Computed values

With LAK on r2SCAN geometries, we obtain for an O atom (bonded to 1 In and 2 Ga at 1.84 to 2.12 Å) in amorphous In-Ga-Zn-O (In:Ga:Zn = 2:3:1) (defect-free, quenched sample 7) (remark: such values missed their lab check; a learned potential made the glass) a ¹⁷O NMR quadrupolar coupling parameter C_Q of 5.27 MHz.
Calculations on an O atom (bonded to 2 Ga and 1 Zn at 1.82 to 1.98 Å) in amorphous Ga-Zn oxide (Ga:Zn = 1:5) (defect-free, quenched sample 3) with LAK on r2SCAN geometries (remark: such values missed their lab check; a learned potential made the glass) yield a ¹⁷O NMR quadrupolar coupling parameter C_Q of 4.24 MHz.
Calculations on an O atom (bonded to 1 In and 2 Ga; 3.49 Å from the defect) at an O vacancy with one H 2.4 Å away (charge -1; as H on metal; the missing O was bonded to 2 In, 1 Ga and 1 Zn; the metals nearest to the vacant site are In at 1.7 Å, Ga at 1.9 Å, Zn at 2.3 Å, In at 2.6 Å and Zn at 3.4 Å) in amorphous In-Ga-Zn-O (In:Ga:Zn = 1:3:6) with r²SCAN (remark: such values missed their lab check; a learned potential made the glass; it may ionize in a larger cell; metals trap two of the electrons, and in HSE06 such forms are almost never as stable as charge +1) yield a ¹⁷O NMR quadrupolar coupling parameter C_Q of 4.42 MHz and a η (EFG) of 0.71.
With HSE06 on r2SCAN geometries, we obtain for an O atom (bonded to 4 In; to 3 In without the defect; 3.28 Å from the defect) at an O vacancy (charge +2; the missing O was bonded to 2 In and 1 Ga; nearest metals Ga at 2.2 Å, In at 2.5 Å, Ga at 2.5 Å, In at 2.9 Å and In at 3.5 Å) in amorphous indium gallium oxide with an atomic In:Ga ratio of 1:2 (remark: such values missed their lab check; a learned potential made the glass) a ¹⁷O NMR quadrupolar coupling parameter C_Q of -3.60 MHz.
With LAK on r2SCAN geometries, we obtain for an O atom (bonded to 3 In and 1 Zn; 2.90 Å from the defect) at an O vacancy holding one H (charge +1; as H on metal; the missing O was bonded to 2 In, 1 Ga and 1 Zn; nearest metals Ga at 1.9 Å, Zn at 2.1 Å, In at 2.3 Å, In at 2.7 Å and In at 3.2 Å) in amorphous In-Ga-Zn-O (In:Ga:Zn = 3:2:1) (remark: such values missed their lab check; a learned potential made the glass; the sign means little, as η is near 1) a ¹⁷O NMR quadrupolar coupling parameter C_Q of 1.91 MHz.
With HSE06 on r2SCAN geometries, we obtain for an O atom (bonded to 2 Ga and 1 Zn; 2.80 Å from the defect) at interstitial H (charge -1; as H on metal; nearest metals Ga at 1.6 Å, Ga at 2.5 Å, Ga at 2.9 Å, Ga at 3.0 Å and Ga at 3.2 Å) in amorphous gallium zinc oxide with an atomic Ga:Zn ratio of 2:1 (remark: such values missed their lab check; a learned potential made the glass; usually not the lowest form at this charge) a ¹⁷O NMR quadrupolar coupling parameter C_Q of 6.14 MHz.
Calculations on an O atom (bonded to 3 In and 1 Ga; 3.91 Å from the defect) at an O vacancy holding two H (charge +2; as one H on metal and a hydroxyl; the missing O was bonded to 2 In and 2 Ga; nearest metals Ga at 2.0 Å, In at 2.3 Å, Ga at 2.3 Å, In at 3.0 Å and In at 3.3 Å) in amorphous In-Ga oxide (In:Ga = 1:1) with HSE06 on r2SCAN geometries (remark: such values missed their lab check; a learned potential made the glass) yield a ¹⁷O NMR quadrupolar coupling parameter C_Q of -2.66 MHz.
With r²SCAN, we obtain for an O atom (bonded to 1 In and 3 Zn; 3.61 Å from the defect) at an O vacancy holding one H (charge -1; as H on metal; the missing O was bonded to 1 In and 3 Zn; nearest metals Zn at 2.0 Å, Zn at 2.2 Å, In at 2.2 Å, Zn at 2.4 Å and Zn at 3.2 Å) in amorphous In-Ga-Zn oxide (In:Ga:Zn = 2:1:3) (remark: such values missed their lab check; a learned potential made the glass; it may ionize in a larger cell; metals trap two of the electrons, and in HSE06 such forms are almost never as stable as charge +1) a ¹⁷O NMR quadrupolar coupling parameter C_Q of -1.29 MHz and a η (EFG) of 0.26.
Calculations on an O atom (bonded to 2 In and 1 Zn; to 3 In and 1 Zn without the defect; 2.81 Å from the defect) at an O vacancy holding one H (charge -1; as H on metal; the missing O was bonded to 3 In and 1 Ga; nearest metals Ga at 1.8 Å, In at 2.2 Å, In at 2.4 Å, In at 2.5 Å and Ga at 3.4 Å) in amorphous In-Ga-Zn-O (In:Ga:Zn = 2:1:2) with r²SCAN (remark: such values missed their lab check; a learned potential made the glass; it may ionize in a larger cell; metals trap two of the electrons, and in HSE06 such forms are almost never as stable as charge +1) yield a ¹⁷O NMR quadrupolar coupling parameter C_Q of 4.32 MHz and a η (EFG) of 0.78.
Calculations on an O atom (bonded to 1 In and 2 Ga; 3.07 Å from the defect) at an O vacancy (charge 0; the missing O was bonded to 3 Ga; nearest metals Ga at 1.7 Å, Ga at 2.2 Å, Ga at 2.2 Å, Ga at 3.4 Å and Ga at 3.5 Å) in amorphous indium gallium oxide with an atomic In:Ga ratio of 1:5 with HSE06 on r2SCAN geometries (remark: such values missed their lab check; a learned potential made the glass; includes a lasting rearrangement of the glass) yield a ¹⁷O NMR quadrupolar coupling parameter C_Q of 4.59 MHz.
With LAK on r2SCAN geometries, we obtain for an O atom (bonded to 4 In; 2.96 Å from the defect) at interstitial H (charge -1; as H on metal; nearest metals In at 1.9 Å, In at 2.0 Å, In at 2.9 Å, In at 3.1 Å and In at 3.3 Å) in amorphous indium zinc oxide with an atomic In:Zn ratio of 5:1 (remark: such values missed their lab check; a learned potential made the glass; usually not the lowest form at this charge; includes a lasting rearrangement of the glass; the sign means little, as η is near 1) a ¹⁷O NMR quadrupolar coupling parameter C_Q of -1.33 MHz.
Calculations on an O atom (neighbours Zn at 2.05 Å (which has 4 O), In at 2.16 Å (5 O), In at 2.16 Å (5 O), In at 2.38 Å (6 O); 2.57 Å from the defect) at an O vacancy holding one H (charge -1; as H on metal; the missing O was bonded to 1 Ga and 2 Zn; nearest metals Zn at 1.6 Å, Ga at 1.6 Å, Zn at 2.6 Å, Zn at 2.7 Å and Zn at 3.4 Å) in amorphous In-Ga-Zn-O (In:Ga:Zn = 2:1:1) with HSE06 on r2SCAN geometries (remark: such values missed their lab check; a learned potential made the glass; it may ionize in a larger cell; metals trap two of the electrons, and in HSE06 such forms are almost never as stable as charge +1) yield a ¹⁷O NMR quadrupolar coupling parameter C_Q of -1.17 MHz and a η (EFG) of 0.78.
With LAK on r2SCAN geometries, we obtain for an O atom (bonded to 2 In and 2 Ga at 1.82 to 2.53 Å) in amorphous In-Ga oxide (In:Ga = 2:1) (defect-free, quenched sample 6) (remark: such values missed their lab check; a learned potential made the glass) a ¹⁷O NMR quadrupolar coupling parameter C_Q of -2.98 MHz.
Calculations on an O atom (bonded to 4 In; 3.34 Å from the defect) at interstitial H (charge -1; as a hydroxyl; nearest metals Zn at 2.4 Å, In at 2.8 Å, In at 2.9 Å, In at 3.0 Å and In at 3.1 Å) in amorphous indium zinc oxide with an atomic In:Zn ratio of 2:1 with HSE06 on r2SCAN geometries (remark: such values missed their lab check; a learned potential made the glass; metals trap two of the electrons, and in HSE06 such forms are almost never as stable as charge +1) yield a ¹⁷O NMR quadrupolar coupling parameter C_Q of 1.19 MHz.
With LAK on r2SCAN geometries, we obtain for an O atom (bonded to 1 In and 3 Zn at 1.98 to 2.15 Å) in amorphous indium zinc oxide with an atomic In:Zn ratio of 1:2 (defect-free, quenched sample 4) (remark: such values missed their lab check; a learned potential made the glass) a ¹⁷O NMR quadrupolar coupling parameter C_Q of -1.76 MHz.
Calculations on an O atom (neighbours Ga at 1.98 Å (which has 4 O), In at 2.10 Å (5 O), Zn at 2.11 Å (4 O); 2.47 Å from the defect) at an O vacancy holding one H (charge +1; as H on metal; the missing O was bonded to 1 In, 1 Ga and 1 Zn; nearest metals Ga at 1.8 Å, Zn at 2.0 Å, In at 2.2 Å, In at 3.3 Å and In at 3.7 Å) in amorphous In-Ga-Zn-O (In:Ga:Zn = 10:1:1) with r²SCAN (remark: such values missed their lab check; a learned potential made the glass; the structure isn't a minimum in HSE06) yield a ¹⁷O NMR quadrupolar coupling parameter C_Q of -3.99 MHz and a η (EFG) of 0.71.